{"formula": "tetragonal InAl2BSb4", "sg": "P-4m2", "xc": "PET-OMat-S (machine-learned potential)", "GH [GPa]": 26.68, "Young's modulus (Voigt–Reuss–Hill average) [GPa]": 68.30, "C11 [GPa]": 89.59, "C12 [GPa]": 24.75, "C13 [GPa]": 38.57, "C33 [GPa]": 83.22}
{"formula": "rhombohedral ordered CdSe0.5Te0.5", "sg": "R3m", "xc": "Stillinger-Weber (force field)", "GH [GPa]": 24.21, "Young's modulus (Voigt–Reuss–Hill average) [GPa]": 62.06, "C11 [GPa]": 81.47, "C12 [GPa]": 31.41, "C13 [GPa]": 28.72, "C33 [GPa]": 86.11}
{"formula": "La2NiCuGe4", "sg": "Amm2", "xc": "SevenNet-0 (machine-learned potential)", "GH [GPa]": 23.90, "Young's modulus (Voigt–Reuss–Hill average) [GPa]": 65.97, "isotropic Poisson ratio (VRH)": 0.380, "speed of sound (longitudinal, polycrystalline) [km/s]": 4.159, "transverse acoustic velocity vT in polycrystalline form [km/s]": 1.828, "Debye temperature from elastic constants [K]": 226.2}
{"formula": "tetragonal Ni2AgSb", "sg": "P4/mmm", "xc": "PET-OMat-S (machine-learned potential)", "GH [GPa]": 31.43, "Young's modulus (Voigt–Reuss–Hill average) [GPa]": 86.96, "C11 [GPa]": 186.5, "C12 [GPa]": 69.55, "C13 [GPa]": 114.8, "C33 [GPa]": 144.8}
{"formula": "monoclinic In2AlGa5P6Bi2", "sg": "Pm", "xc": "PET-MAD-S 1.6 (machine-learned potential)", "GH [GPa]": 32.39, "Young's modulus (Voigt–Reuss–Hill average) [GPa]": 82.50, "isotropic Poisson ratio (VRH)": 0.273, "speed of sound (longitudinal, polycrystalline) [km/s]": 4.487, "transverse acoustic velocity vT in polycrystalline form [km/s]": 2.506, "Debye temperature from elastic constants [K]": 286.6}
{"formula": "monoclinic Y2NiZn", "sg": "P21/m", "xc": "MACE-MPA-0 (machine-learned potential)", "GH [GPa]": 19.40, "Young's modulus (Voigt–Reuss–Hill average) [GPa]": 52.72, "isotropic Poisson ratio (VRH)": 0.359, "speed of sound (longitudinal, polycrystalline) [km/s]": 3.908, "transverse acoustic velocity vT in polycrystalline form [km/s]": 1.834, "Debye temperature from elastic constants [K]": 220.2}
{"formula": "rhombohedral FePd2Au", "sg": "R-3m", "xc": "PET-OMat-S (machine-learned potential)", "GH [GPa]": 44.38, "Young's modulus (Voigt–Reuss–Hill average) [GPa]": 121.2, "C11 [GPa]": 213.5, "C12 [GPa]": 121.8, "C13 [GPa]": 106.8, "C33 [GPa]": 246.8}
{"formula": "Rb3NbO4", "sg": "I-42m", "xc": "SevenNet-l3i5 (machine-learned potential)", "GH [GPa]": 8.18, "Young's modulus (Voigt–Reuss–Hill average) [GPa]": 22.53, "C11 [GPa]": 43.93, "C12 [GPa]": 26.59, "C13 [GPa]": 25.65, "C33 [GPa]": 33.97}
{"formula": "triclinic AlS2", "sg": "P-1", "xc": "rev-vdW-DF2", "GH [GPa]": 14.20, "Young's modulus (Voigt–Reuss–Hill average) [GPa]": 35.40, "isotropic Poisson ratio (VRH)": 0.247}
{"formula": "trigonal Nb3CrAl2Si2", "sg": "P3m1", "xc": "PET-OMat-S (machine-learned potential)", "GH [GPa]": 58.04, "Young's modulus (Voigt–Reuss–Hill average) [GPa]": 152.0, "C11 [GPa]": 168.1, "C12 [GPa]": 98.79, "C13 [GPa]": 119.9, "C33 [GPa]": 198.3}
{"formula": "monoclinic Sr2RuCoO6", "sg": "C2/m", "xc": "SevenNet-0 (machine-learned potential)", "GH [GPa]": 25.87, "Young's modulus (Voigt–Reuss–Hill average) [GPa]": 71.94, "isotropic Poisson ratio (VRH)": 0.390, "speed of sound (longitudinal, polycrystalline) [km/s]": 5.002, "transverse acoustic velocity vT in polycrystalline form [km/s]": 2.123, "Debye temperature from elastic constants [K]": 308.1}
{"formula": "orthorhombic Ti3Nb3Pt2", "sg": "Pmm2", "xc": "PET-OMat-S (machine-learned potential)", "GH [GPa]": 77.65, "Young's modulus (Voigt–Reuss–Hill average) [GPa]": 203.1, "isotropic Poisson ratio (VRH)": 0.308, "speed of sound (longitudinal, polycrystalline) [km/s]": 5.284, "transverse acoustic velocity vT in polycrystalline form [km/s]": 2.784, "Debye temperature from elastic constants [K]": 361.6}